HSE06 gives BaSe$_2$ (C222$_1$) a calculated smallest direct band-gap energy E$_g$,dir of 1.71 eV.
PBEsol gives Ru$_3$OsSi$_4$ (Im$\bar{3}$m) a formation enthalpy of -0.6 eV/atom.